Simulation summary

Ag_Mo at the (112)[1-10] STGB in C11b MoSi2, solute coverage 1.22 atoms/nm²
functional: RPBE
remark: not checked against measurements
segregation energy at the most favourable site relative to the corresponding bulk MoSi2 site, negative if bound: -0.86 eV